We ran SOGGA on ordered MgSb1.5As0.5 (Cm) (remark: doubtful: it includes the strain energy of another functional's geometry) and found that its mixing energy relative to MgSb2 and MgAs2 in the Cmce structure is 8.463 meV/atom.